DFT results

At the r²SCAN+rVV10 level, ordered SiTe₀.₅S₁.₅ [P2₁/c] shows a theoretical bandgap of 2.17 eV.

At the Boltzmann equation in r²SCAN level, NaSrScBr₆ [P3̄1c] (temperature: 300) shows an avg. lattice thermal conductivity (LTC) at 300 K with the r2SCAN meta-GGA of 0.66 W/(m K), a minimum principal component of κph(300 K) from the BTE at the r²SCAN level of 0.65 W/(m K), a highest-to-lowest directional ratio of lattice thermal conductivity κl at 300 K obtained by solving the BTE with r2SCAN force constants of 1.04, an average frequency-normalised phonon linewidth at 300 K (Boltzmann transport, r2SCAN) of 5.91 % and a wave-like tunneling fraction of the lattice thermal conductivity at 300 K from the Boltzmann transport equation with r2SCAN of 36.89 %.

According to Boltzmann equation in the hybrid HSE06, KSc(CN₂)₂ [Pbcn] (temperature: 300) has a Tr(κph)/3 at 300 K at the HSE06 level of 2.5 W/(m K), a min. principal κL (300 K, BTE, HSE06) of 1.89 W/(m K), a κL anisotropy (max/min) at 300 K from the HSE06 phonon BTE of 1.51, a mean frequency-normalised phonon linewidth at 300 K from HSE06 Boltzmann transport of 3.31 % and an off-diagonal share of the lattice thermal conductivity at 300 K in an HSE06 BTE calculation of 23.53 %.

According to r2SCAN, ScTaO4 [Cmmm] has a formation energy per atom of -3.43 eV/atom.